NdCo12B6 (R-3m): theory against experiment

Lattice constant a: calculated: PBE 9.419 Å | measured: 9.502 Å (SrNi12B6 type, 298 K); 9.489 Å (SrNi12B6 type, 298 K); 9.493 Å (SrNi12B6 type, 298 K)
Lattice constant c: calculated: PBE 7.431 Å | measured: 7.475 Å (SrNi12B6 type, 298 K); 7.476 Å (SrNi12B6 type, 298 K); 7.471 Å (SrNi12B6 type, 298 K)